ordered Ga0.75Al1.25O3 [Cm] by r2SCAN → cell volume per atom 9.7 Å³/atom
Sc2Zr3Ge5 [Cmcm] by r2SCAN → magnetization M 0.00 μ_B/atom
BiPS4 [Ibca] by r2SCAN+rVV10 → depth of the in-gap state of the self-trapped hole 1.02 eV, EST(h⁺) 0.22 eV
Ag2BiIF4(0 0 1) surface [P4/mmm] by r2SCAN → specific surface energy 0.29 J m-2
ordered Ba0.75Sr0.25O2 [Cmmm] by r2SCAN+rVV10 → compression modulus 84 GPa
RaRhAl4 [Pmma], (001) surface by PBEsol → specific surface energy 0.64 J m-2
Rb7BaSbTe3 [Immm] by r2SCAN+rVV10 → E_f -1.11 eV atom⁻¹
Zr3Si2AsSe3 [Pmmn] by r2SCAN → ρ 6.22 g/cm³, energy relative to competing phases 23 meV/atom, E_coh 5.30 eV atom⁻¹, density of states at the Fermi level 0.24 per eV per atom
MgZnSbN3(0 1 0) surface [Cmc2_1] by r2SCAN+rVV10 → specific surface energy 1.09 J m-2
Zn4Be3H4Te5 [P1] by evGW0 from r2SCAN → minimum direct band gap (evGW0) 3.33 eV
Ba4Cu3O6(CO3) [R3m] by r2SCAN+U → cell volume per atom 14.7 Å³/atom
Rb2SiO3 [Cmce], (021) surface by r2SCAN → specific surface energy 0.30 J m-2
Rb4Mg2S5 [P1] by r2SCAN+rVV10 → magnetization M 0.00 μ_B/atom
ordered Hf0.5Zr1.5Pd [Fmm2] by r2SCAN (remark: the magnetic order is undecided) → largest atomic magnetic moment 0.21 μB, net magnetization 0.06 T, absolute spin polarisation at the Fermi level 1 %, min(E_non-FM) − EFM 3 meV per magnetic atom
PbNiV2O8 [C2/m] by r2SCAN+U → ρ 5.30 g/cm³, energy relative to competing phases 26 meV/atom
Ca4Ag4BAs3S12 [R3] by r2SCAN → magnetization M 0.00 μ_B/atom
Li2AgNbSi4O12 [P2_1] by r2SCAN → ρ 3.79 g/cm³, energy relative to competing phases 27 meV/atom, E_coh 5.94 eV atom⁻¹
V17Si40 [C2] by r2SCAN → E_f -0.34 eV atom⁻¹
Be2PI [I-42d] by G0W0 with spin-orbit coupling → theoretical E_gap 2.95 eV
Mg3MnNi5 [P-3m1] by r2SCAN → theoretical E_gap 0.00 eV
W2MnB4 [Immm], (001) surface by r2SCAN → specific surface energy 2.26 J m-2
AgB3O5 [P2_12_12_1] by r2SCAN → depth of the in-gap state of the self-trapped hole 0.89 eV, EST(h⁺) 0.28 eV
NaHgCl3 [Pnma] by HSE06 → theoretical direct band gap 4.11 eV
Lu8Hf3Se18 [C2] by r2SCAN+D4 → cell volume per atom 26.6 Å³/atom
Li2MgAl2S5 [P2_1] by r2SCAN → rigidity modulus 23 GPa, modulus of elasticity 61 GPa
Sc2AsP [P63/mmc] by r2SCAN → magnetization M 0.00 μ_B/atom
Sc2OsSi2 [P4/mbm] by r2SCAN → ρ 6.80 g/cm³, energy relative to competing phases 29 meV/atom, E_coh 5.96 eV atom⁻¹, density of states at the Fermi level 0.50 per eV per atom
NiCu11Ge4(0 1 0) surface [P2_1/m] by r2SCAN (remark: on (010), next to Cu and Ni) → energy of dissociatively adsorbed H2 with adjacent fragments, using the r²SCAN functional -0.97 eV
K6Nb5V5O28 [Cm] by HSE06 → theoretical E_gap 3.93 eV
NaSr5GeSe5 [Cm], neutral selenium monovacancy, at the Se-rich extreme by r2SCAN → formation enthalpy 4.22 eV
Co8Ni8Ga16H [I4mm], ISPIN = 1 by r2SCAN → cell volume per atom 11.5 Å³/atom
B3C17 [R-3] by r2SCAN → ρ 3.13 g/cm³, energy relative to competing phases 300 meV/atom, E_coh 7.12 eV atom⁻¹